Task: estimate the harmonic transition-state theory on RPBE//rev-vdW-DF2 result for SiN* + * → N* + Si* on Mo(321), with * a surface site (remark: the barrier may be too low, as DFT didn't follow the whole path).
Answer: decadic logarithm of the forward rate coefficient in s⁻¹ at 200 °C 9.5, decadic logarithm of the forward rate coefficient in s⁻¹ at 300 °C 10.1, decadic logarithm of the forward rate coefficient in s⁻¹ at 400 °C 10.5 and lg(k_rev/s⁻¹) at 300 °C, site-normalised, unit coverages 4.9

Task: estimate the harmonic transition-state theory on rev-vdW-DF2 result for the reaction CH3C(O)CHCCHC* + O* → CH2C(O)CHCCHC* + OH* on Ru(0001) (remark: this method missed its lab check on barriers; the barrier may be too low, as DFT didn't follow the whole path).
Answer: log10 of the forward rate coefficient in s⁻¹ per surface site at 200 °C, for unit coverages of the reactants -2.4, log10 of the forward rate coefficient in s⁻¹ per surface site at 300 °C, for unit coverages of the reactants 0.2, log10 of the forward rate coefficient in s⁻¹ per surface site at 400 °C, for unit coverages of the reactants 2.1 and lg(k_rev/s⁻¹) at 300 °C, site-normalised, unit coverages 3.6

Task: estimate the harmonic transition-state theory on rev-vdW-DF2 result for bond scission in adsorbed C₂H₄ to give 2 CH₂* on the Al/Co-terminated surface of CoAl(110) (remark: this method missed its lab check on barriers; the program warned about an electronic state).
Answer: decadic logarithm of the forward rate coefficient in s⁻¹ at 200 °C 0.4, decadic logarithm of the forward rate coefficient in s⁻¹ at 300 °C 2.7, decadic logarithm of the forward rate coefficient in s⁻¹ at 400 °C 4.3, lg(k_rev/s⁻¹) at 300 °C, site-normalised, unit coverages 5.2 and log10 γ at 300 °C, γ = reaction probability per gas-surface collision -2.3

Task: estimate the harmonic transition-state theory on r²SCAN+rVV10//rev-vdW-DF2 result for the reaction Cu(P(CH3)3)(acac)* → Cu(P(CH3)3)* + acac* on Cu(111) (acac: acetylacetonate) (remark: the same calculation in rev-vdW-DF2 missed its lab check on barriers).
Answer: decadic logarithm of the forward rate coefficient in s⁻¹ at 200 °C 9.5, decadic logarithm of the forward rate coefficient in s⁻¹ at 300 °C 10.1, decadic logarithm of the forward rate coefficient in s⁻¹ at 400 °C 10.5, lg(k_rev/s⁻¹) at 300 °C, site-normalised, unit coverages 12.1 and log10 γ at 300 °C, γ = reaction probability per gas-surface collision 0.0